Calculated properties

compound & system & method & remark & A(¹¹B) principal value (smallest in magnitude) [MHz] & middle ¹¹B hyperfine tensor eigenvalue (ordered by magnitude) [MHz] & ¹¹B principal hyperfine component A_zz (largest in magnitude) [MHz] & core-polarization contribution to the ¹¹B isotropic hyperfine coupling constant [MHz] \\
\hline
hexagonal BN & magnesium replacing boron (Mg_B), at the measured lattice, charge +1, spin 1, about C3v symmetry, nucleus: B with 3 N at 1.43 to 1.45 Å, 1.43 Å from the atom with the most spin, mean of 6 alike & HSE06 & in a test radical the isotropic part was over 25% off the all-electron value & -1.20 & -6.93 & -8.75 & 0.03 \\